{"compound": "Cs2BaMg2S4", "space_group": "C2/m", "method": "r²SCAN", "volume [Å³ per atom]": 32}
{"compound": "ordered KGa0.5In0.5O2", "space_group": "P2/m", "method": "MACE-MPA-0 (machine-learned potential)", "remark": "without LO-TO splitting", "highest zone-center phonon frequency [cm⁻¹]": 499}